CaGe₂O₅ [#55], Ca vacancy (V_Ca) by r2SCAN with HSE06 band edges (remark: further charges may be stable) => unpaired electrons (charge +3) 1, unpaired electrons (charge +2) 0.00, unpaired electrons (charge -1) 1, unpaired electrons (charge -2) 0.00
scandium tungsten oxide Sc₂WO₆ [#136], substitutional Zr impurity at the Sc site (Zr_Sc) by r2SCAN with HSE06 band edges (remark: further charges may be stable) => unpaired electrons (charge +1) 0.00, unpaired electrons (charge 0) 1
Rh2O3(II)-type Al₂O₃, substitutional S impurity at the O site (S_O), Wyckoff 8d, x = 0.15, y = 0.39, z = 0.4 by r2SCAN with HSE06 band edges (remark: further charges may be stable) => unpaired electrons (charge +4) 0.00, unpaired electrons (charge +2) 0.00, unpaired electrons (charge +1) 1, unpaired electrons (charge 0) 0.00
SrZrO3 [Pnma], Sr on Zr's site by r2SCAN with HSE06 band edges (remark: further charges may be stable) => unpaired electrons (charge 0) 0.00, unpaired electrons (charge -1) 1, unpaired electrons (charge -2) 0.00
bismuth palladium zirconium oxide Bi₂PdZrO₆ [#5], antisite Pd on the Bi sublattice (Pd_Bi) by r2SCAN with HSE06 band edges => unpaired electrons (charge 0) 1, unpaired electrons (charge -1) 0.00, unpaired electrons (charge -2) 1, unpaired electrons (charge -3) 0.00
Ruddlesden-Popper Ba2SnO4 [I4/mmm], interstitial Sn by r2SCAN with HSE06 band edges => unpaired electrons (charge +4) 0.00, unpaired electrons (charge +2) 0.00, unpaired electrons (charge 0) 0.00, unpaired electrons (charge -1) 1, unpaired electrons (charge -2) 0.00
Zn(NH₃)CO₃ [#33], O interstitial (Oᵢ) by r2SCAN+rVV10 with HSE06 band edges => unpaired electrons (charge +1) 1, unpaired electrons (charge 0) 0.00, unpaired electrons (charge -1) 1, unpaired electrons (charge -2) 0.00
β-Ge₃N₄, substitutional Sb impurity at the Ge site (Sb_Ge) by r2SCAN with HSE06 band edges => unpaired electrons (charge +1) 0.00, unpaired electrons (charge 0) 1, unpaired electrons (charge -1) 0.00
titanium sulfide TiS₃ [#11], Ti vacancy (V_Ti) by r2SCAN+rVV10 with HSE06 band edges => unpaired electrons (charge -1) 1, unpaired electrons (charge -2) 0.00
Mg₂InPN₄ [#31], antisite Mg on the In sublattice (Mg_In) by r2SCAN with HSE06 band edges (remark: further charges may be stable) => unpaired electrons (charge 0) 1, unpaired electrons (charge -1) 0.00
anti-CdCl2-type Cs2O [R-3m], Cs vacancy by r2SCAN+rVV10 with HSE06 band edges => unpaired electrons (charge +1) 0.00, unpaired electrons (charge 0) 1, unpaired electrons (charge -1) 0.00
BaSi2O5 [Pnma], Al on Si's site by r2SCAN with HSE06 band edges => unpaired electrons (charge +1) 0.00, unpaired electrons (charge 0) 1, unpaired electrons (charge -1) 0.00